Within mBJ, Hf1 O9 Pb2 Sr3 (space group Cmmm, no. 65) is found to have an electron effective mass m* of 0.25 mₑ.
Al3 In1 O6 (space group R32, no. 155) (R3 atomic arrangement with 38% mixed pairs) was studied in DFT (LDA), where its electron effective mass m* equals 0.35 mₑ.
Ba1 O6 Sr1 Ti2 (space group Pm, no. 6) (+2.4% (100) biaxial strain) was studied in TPSS, where its electron effective mass m* equals 0.62 mₑ.
Ag1 C1 N1 O1 (space group R3m, no. 160) (in the unit cell of NaNCO) was studied in GLLB-SC, where its electron effective mass m* equals 0.68 mₑ.
Within DFT-PBEsol, Bi1 Nb1 O4 (space group Cmmm, no. 65) is found to have an electron effective mass m* of 0.52 mₑ.
BaSrHfPbO6 (space group F-43m) was studied in DFT-PBEsol, where its electron effective mass m* equals 0.31 mₑ.
Al2 In1 N5 Sc2 (space group R3m, no. 160) (R3m atomic arrangement with 12% mixed pairs) was studied in DFT-PBEsol, where its electron effective mass m* equals 0.58 mₑ.
AgNbO3 (space group Pm-3m) (on the lattice of NaNbO3) was studied in mBJ, where its electron effective mass m* equals 0.48 mₑ.